DFT results

r²SCAN run on rhombohedral PbPtF6 (space group R-3m) finished: mean Bader basin volume (Pb) = 19.8 Å³, mean Bader basin volume (Pt) = 12.4 Å³, mean Bader basin volume (F) = 12.8 Å³
r²SCAN run on monoclinic Rb2Zn3(P2O7)2 (space group P2_1) finished: calculated band gap = 4.94 eV
r²SCAN run on monoclinic PtSn2 (space group P2_1/c) finished: electrons per atom (filled shells, Pt 5d) = 9.0, band centre from the Fermi level (filled shells, Pt 5d) = -3.66 eV, electrons per atom (filled shells, Sn 5s) = 1.5, band centre from the Fermi level (filled shells, Sn 5s) = -7.07 eV, electrons per atom (filled shells, Sn 5p) = 2.4, band centre from the Fermi level (filled shells, Sn 5p) = -3.13 eV
r²SCAN run on orthorhombic silver tetrafluoroaurate (space group Fddd) finished: mean Bader charge (Ag) = 0.86 e, mean Bader charge (Au) = 1.54 e, mean Bader charge (F) = -0.60 e